Crystal & Space group & System & Functional & Remark & Result \\
\hline
orthorhombic antipolar HfO$_2$ (space group No. 61, Pbca) containing boron on 12.5% of its cation sites and charge-balancing oxygen vacancies on 3.12% of its O sites & - & σ = 0, single SQS configuration, Hf$_{28}$B$_4$O$_{62}$ & HSE06 on r2SCAN+rVV10 geometries & not checked against measurements & highest occupied state relative to that of the ferroelectric Pca2_1 phase (anion alignment) -0.09 eV; conduction band minimum relative to that of the polar Pca21 phase (aligned at the anions) 0.01 eV \\
a-InGaZnO$_4$ (cooling rate 270 K/ps) & - & O atom (neighbours Zn at 2.00 Å (which has 4 O), Ga at 2.01 Å (5 O), In at 2.06 Å (6 O), In at 2.26 Å (5 O)), defect-free, quenched sample 3, rearranged to a lower-energy structure, broadened by 1 eV, energy axis aligned to the experimental ZnO peak & LAK with a full core hole on r2SCAN geometries & not checked against measurements; a learned potential made the glass & O K-edge XAS peak cross-section (1st of 3 peaks) 0.81 Mb; O K-edge absorption cross section at the 2nd of 3 peaks 0.97 Mb; σ$_{peak}$ (O K-edge XAS, peak 3 of 3) 0.37 Mb \\
the gas-phase ion-pair formation e⁻ + AlMe3(NMe3) → AlMe2(NMe3)⁺ + CH3⁻ + e⁻ & - & - & B2GP-PLYP-D3(BJ)//ωB97X-D3(BJ) & not checked against measurements & thermodynamic threshold (T = 0 K) 8.26 eV \\
TaAs & I4$_1$md, tetragonal & freestanding 1.76-nm-thick (001)-oriented thin film, 12 atomic layers thick, inequivalent surfaces, Ta termination on top & RPBE on rescaled r2SCAN geometries & - & N(E$_F$) 0.424 states/(eV atom) \\
gas-phase insertion Pt(MeCp)(CH3)3 + SiH2 → Pt(SiH2CH3)(MeCp)(CH3)2 & - & - & transition-state theory with Eckart tunneling on r2SCAN-D4//ωB97X-D3(BJ) & the same calculation in ωB97M-V missed its lab check on rates; a lower saddle may exist; may be far slower at low pressure & base-10 logarithm of the limiting high-pressure rate constant k$_∞$ in cm³ molecule⁻¹ s⁻¹ at 100 °C -11.9; base-10 logarithm of the limiting high-pressure rate constant k$_∞$ in cm³ molecule⁻¹ s⁻¹ at 200 °C -12.5; base-10 logarithm of the limiting high-pressure rate constant k$_∞$ in cm³ molecule⁻¹ s⁻¹ at 300 °C -12.9; base-10 logarithm of the limiting high-pressure rate constant k$_∞$ in cm³ molecule⁻¹ s⁻¹ at 400 °C -13.1 \\
an isolated pair of neutral Tc and Cs atoms & - & lowest electronic state found, classical scattering by the repulsive part of the potential, by centre-of-mass energy & scalar-relativistic r2SCAN & not checked against measurements & transport cross section at 100 eV 5.51 Å²; transport cross section at 300 eV 3.55 Å²; transport cross section at 1000 eV 1.97 Å²; transport cross section at 3000 eV 1.07 Å² \\
Re on Mo's site in free-standing monolayer 2H-MoSe2 & - & - & HSE06 & a hybrid suits the metal reservoir poorly; not checked against measurements & neutral defect formation energy referenced to hcp Re and bcc Mo 1.76 eV \\
gas-phase reaction SiF3Br → SiF2Br + F & - & - & CCSD(T)//PBE0-D3(BJ) & - & bond dissociation enthalpy, ΔH_298 668.3 kJ mol⁻¹ \\
HF$_2$⁻-induced splitting of Ge(OH)$_2$F-OGe(OH)$_3$ (GeO$_2$ model cluster) at its Ge–O bond under aqueous conditions & - & with 3 extra explicit water molecules and 1 M etchant, via an associative route & PBE0-D3(BJ)/SMD//B3LYP-D4 & this method missed its lab check & Gibbs free energy of association of the separated reactants into the reactant complex at 25 °C 1.7 kJ mol⁻¹; Gibbs energy of activation for TS1 measured from the separated reactants (Ge-F formation and H transfer, 25 °C) 11.4 kJ mol⁻¹; free energy of intermediate 1 (adduct) at 25 °C with respect to the separated reactants -21.7 kJ mol⁻¹; ΔG(separated reactants → TS2) for Ge–F bond formation with transfer of H at 25 °C 17.4 kJ mol⁻¹; second-intermediate free energy referenced to the free reactants (adduct, 25 °C) -1.6 kJ mol⁻¹; free energy of adduct intermediate IM3 with respect to the isolated reactants at 25 °C -2.9 kJ mol⁻¹ \\
reaction PS$_2$(g) + e⁻ → PS⁺(g) + S⁻(g) + e⁻ & - & - & PBE0-D3(BJ)//ωB97X-D3(BJ) & not checked against measurements & thermodynamic threshold (T = 0 K) 9.39 eV \\
chlorinated m-HfO$_2$($\bar{1}$11) with 9.2 Cl/nm² & - & reaction Hf(NH3)* + NH3(g) → Hf(NH3)2* at a top Hf atom (originally bonded to 4 O and 3 Cl), A = 1.31 nm² per surface cell & HSE06-D3(BJ)//r2SCAN+rVV10 & not checked against measurements; includes the strain of a crowded layer; may include a rearrangement of the surface & reaction energy of the ligand's uptake -0.87 eV \\
cation-deficient wurtzite AlN with 2.08% of cation sites vacant to compensate Ge on 6.25% of cation sites & - & no applied stress, one SQS realization with cell contents Al$_{44}$Ge$_3$N$_{48}$, uniformly poled (one domain) & r2SCAN+rVV10 & - & clamped-ion piezoelectric constant e33 -0.44 C/m²; e33^int 2.00 C/m²; clamped-ion C33 470 GPa \\
3C-SiC & - & Cu$_\text{C}$, defect charge +3, off-center Cu resembling an interstitial next to a vacancy, scattering by free carriers excluded, 1e20 defects per cm³ & r2SCAN + T-matrix and Boltzmann transport & this method missed its lab check on dopants that give free carriers; the defect's scattering is probably a little low; may not be converged in the phonon mesh & lattice thermal conductivity at room temperature with a boundary scattering length of 20 nm 26.6 W m⁻¹ K⁻¹; lattice thermal conductivity at room temperature with a boundary scattering length of 100 nm 50.5 W m⁻¹ K⁻¹; lattice thermal conductivity at room temperature with a boundary scattering length of 1000 nm 75.2 W m⁻¹ K⁻¹ \\
anosovite-type Ta$_3$N$_5$ & - & W$_\text{Ta}$, occupying 8f with 6 N neighbours at an average 2.09 Å & r2SCAN with HSE06 band edges & spin-orbit coupling matters here, and is left out; less sure for a partly filled d or f shell & (+1/0) defect level above the top of the valence band 2.12 eV; (+1/0) defect level below the bottom of the conduction band 0.15 eV \\
gas-phase reaction ZnCl2 + HF → ZnFCl + HCl & - & - & ωB97M(2)//PBE0-D3(BJ) & not checked against measurements & ΔrH(298 K) 57.9 kJ mol⁻¹ \\
La$_2$PI$_2$ & P$\bar{3}$m1, trigonal & r2SCAN-optimized geometry & LAK + Boltzmann transport with a constant mean free path & not checked against measurements; without dispersion, so weakly bound layers or chains may lie too far apart & relative resistivity change in a transverse magnetic field (orbital effect, averaged over three axes, B times mean free path of 100 T nm) 0.52 %; relative resistivity change in a transverse magnetic field (orbital effect, averaged over three axes, B times mean free path of 1000 T nm) 34 %; orbital magnetoresistance with field parallel to current (average of three axes, B times mean free path = 100 T nm) 0.21 %; orbital magnetoresistance with field parallel to current (average of three axes, B times mean free path = 1000 T nm) 13 % \\
HfSi & Pnma, orthorhombic & Hf_Si-V_Si pair & PBEsol & not checked against measurements & binding energy E$_b$ for Si vacancy and Hf on Si's site (energy released on pairing) 1.36 eV \\
gaseous RuH(acac)(CO)2 & - & acac: acetylacetonate & ωB97X-D3(BJ) & - & permanent dipole moment 3.61 D \\
HF$_2$⁻-induced splitting of SiF$_3$-SnH$_3$ (SiGeSn model cluster) at its Si–Sn bond under aqueous conditions & - & with 3 extra explicit water molecules and 1 M etchant, via an associative route & ωB97M-V/SMD//B3LYP-D4 & this method missed its lab check; no saddle was found, so a constrained structure stands in for it & relative electronic energy of TS1 (Si–F bond forming, separated reactants = 0) -25.8 kJ mol⁻¹ \\
OH-terminated amorphous Al$_2$O$_3$ (7.2 OH nm⁻²) & - & reaction O-H* + MoCl5 → O-MoCl4* + HCl at a full inhibitor layer of 1-octanethiol (bound by OctSH + OH* → C8H17S* + H2O; 4.5 per nm²), less one molecule per cell,, slab cell with a surface area of 1.11 nm² & optB88-vdW//r2SCAN+rVV10 & not checked against measurements; one patch of a glass that a learned potential made; the slab has a lower form & ΔE$_r$ for non-interacting reactants going to non-interacting products 1.06 eV \\
OH-terminated amorphous SiO$_2$ (4.1 OH nm⁻²) & - & reaction O-[C3H9Si]* + HfI4 → O-HfI3* + [C3H9Si]I at a full inhibitor layer of (dimethylamino)trimethylsilane (bound by SiMe3(NMe2) + H* → SiC3H9* + C2H7N; 2.8 per nm²), lateral cell area 1.45 nm², under 10 Pa of gas & transition-state theory on r2SCAN+rVV10 & not checked against measurements; one patch of a glass that a learned potential made; the slab has a lower form; with estimated vibrations & base-10 logarithm of the Arrhenius A factor for reaction from the adsorbed precursor state in s⁻¹ at 250 °C 13.0; log10 of the first-order rate constant for reaction of the adsorbed species, in s⁻¹, at 250 °C -5.7 \\
clean Si(001)-2×1, with one Ga atom in the nearest like top site that isn't bonded to the site & - & reaction PH3(g) → PH2* + H* (dissociative adsorption) at the two atoms of one dimer (bare Si and bare Si), 2.36 nm² cell & RPBE//r2SCAN+rVV10 & r2SCAN+rVV10 missed its lab check on barriers; the adsorbed state is at another site & activation energy from the adsorbed state 0.73 eV \\
O-vacancy defect in a-In-Ga-Zn-O of metal composition In:Ga:Zn = 1:3:2 (atomic) & - & model 1 (168 atoms/cell), Fermi level at E$_C$, reservoir ½O$_2$ & HISS & a learned potential made the glass; not checked against measurements & site-minimum formation energy, charge 0 3.29 eV \\
Si$_3$N$_4$/GaN system (polar GaN orientations) & - & Si atom (bonded to 3 N at 1.75 to 1.77 Å and 1 Si at 2.46 Å; 1.8 Å from the defect's centre; 2.2 Å into the amorphous Si3N4 from the interface at the Ga face (0001) of GaN) at an N vacancy (charge +1; 1.5 Å into the amorphous Si3N4 from the interface at the Ga face (0001) of GaN) in a stack & r2SCAN ΔSCF on HSE06 geometries & atoms' shifts narrowly missed their lab check; one small model of the interface; a bond of the stack has broken; the frozen core made Si's shifts 12% too large in test molecules & E$_B$ − ⟨E$_B$⟩ for Si 2p (average taken inside the amorphous Si$_3$N$_4$ without the defect) -0.32 eV \\
complex of two neighboring O_Se defects, one in each Se plane, in free-standing single-layer 2H-WSe$_2$ & - & - & HSE06 & a lower bound, as the guest's own compounds aren't counted; not checked against measurements & ΔE$_f$, neutral charge state, W-rich, O supplied by O$_2$ gas -4.92 eV; ΔE$_f$, neutral charge state, Se-rich, O supplied by O$_2$ gas -2.97 eV \\
the reaction cyclo[CCCHCHCH]* → CCHCHCHC* on Al/Co-terminated CoAl(110) & - & - & r2SCAN+rVV10//rev-vdW-DF2 & the same calculation in rev-vdW-DF2 missed its lab check; the slab's lower magnetic state isn't used & barrier height from the adsorbed reactant to the transition state 0.56 eV \\
vacancy-compensated Ca-doped Pca2₁ Hf$_{0.5}$Zr$_{0.5}$O$_2$, Ca on 3.12% of cation sites and vacancies on 1.56% of O sites & - & film orientation (001), biaxial strain -3%, one Zr$_{16}$Hf$_{15}$CaO$_{63}$ SQS, switching path: uniform, via tetragonal & PBEsol & the same calculation in r2SCAN+rVV10 missed its lab check; real films switch at far lower fields & intrinsic coercive field from the maximum slope of the switching path, forward 10.0 MV/cm; intrinsic coercive field from the maximum slope of the switching path, backward 7.9 MV/cm \\
Ga-Zn-O in the amorphous phase (Ga:Zn at. ratio 2:1) & - & O atom (bonded to 2 Ga and 1 Zn at 1.81 to 1.99 Å) (the 3rd highest in coupling of 3 such), pristine, quenched model 1 & LAK on r2SCAN geometries & such values missed their lab check; a learned potential made the glass & ¹⁷O quadrupole coupling C_Q (eQV_zz/h) 5.08 MHz \\
gas-phase reaction Hf(iPr)4 → HfH(iPr)3 + propene & - & - & transition-state theory on PBE0-D3(BJ) & not checked against measurements; the saddle lies below the separated products & common logarithm of the unimolecular rate coefficient in the high-pressure limit (s⁻¹), 200 °C -0.7; common logarithm of the unimolecular rate coefficient in the high-pressure limit (s⁻¹), 300 °C 1.6; common logarithm of the unimolecular rate coefficient in the high-pressure limit (s⁻¹), 400 °C 3.3 \\
I in place of one N atom 2.4 Å below the N-terminated ε-TaN(10-11) surface & - & - & rev-vdW-DF2 & this method missed its lab check on pure metals; metastable, as the impurity lies over 1 eV lower away from the site & substitution energy (I taken from gaseous HI minus ½ H2, N returned to gaseous NH3 minus 3/2 H2) 10.00 eV; ΔE$_{seg}$ (this site minus the equivalent site at 4.8 Å depth) -0.54 eV \\
Ga-Zn-O in the amorphous phase (Ga:Zn at. ratio 5:1) & - & O atom (neighbours Ga at 1.77 Å (which has 3 O), Ga at 1.89 Å (5 O); 2.58 Å from the defect) at an O vacancy holding one H (charge 0; as H on metal; the missing O was bonded to 3 Ga; nearest metals Ga at 1.7 Å, Ga at 1.8 Å, Ga at 2.4 Å, Ga at 3.4 Å and Ga at 3.7 Å) & r2SCAN & a learned potential made the glass; this form is never the stable one in HSE06 & local s spin magnetization inside the PAW sphere 0.003 electrons; p-projected spin density integrated over the atomic PAW sphere 0.122 electrons \\
OH-terminated amorphous Ta$_2$O$_5$ (4.7 OH nm⁻²) & - & reaction [C6H5N]H* + HfCl4 → [C6H5N]HfCl3* + HCl at a full inhibitor layer of aniline (bound by aniline + OH* → C6H6N* + H2O; 3.9 per nm²), slab cell with a surface area of 1.27 nm² & r2SCAN+rVV10 & one patch of a glass that a learned potential made; the slab has a lower form & q$_{Bader}$ of the reacting N atom at the transition state -1.45 e; q$_{Bader}$ of the reacting H atom at the transition state 0.39 e; q$_{Bader}$ of the reacting Hf atom at the transition state 2.40 e; q$_{Bader}$ of the reacting Cl atom at the transition state -0.38 e \\